Computed values

ferroelectric orthorhombic zirconium dioxide, W_Zr by HSE06 -> r_min(W–O), charge state q = -1 2.07 Å, Δr(W) from the lattice site, q = -1 0.32 Å, r_min(W–O), charge state q = -3 2.01 Å, Δr(W) from the lattice site, q = -3 0.73 Å, r_min(W–O), charge state q = -4 2.03 Å, Δr(W) from the lattice site, q = -4 0.88 Å
B-tantala [C2/c, No. 15], W_i by DD-RSH-CAM -> r_min(W–O), charge state q = +6 1.80 Å, r_min(W–O), charge state q = +5 1.81 Å, r_min(W–O), charge state q = +4 1.91 Å, r_min(W–O), charge state q = +3 2.03 Å, r_min(W–O), charge state q = +2 1.98 Å, r_min(W–O), charge state q = +1 2.04 Å